First-principles data

[CHGNet 0.3.0 (machine-learned potential)] rutile TiO2 (P42/mnm), at 7.5 GPa: H − H(P21/c) = -10.68 meV/atom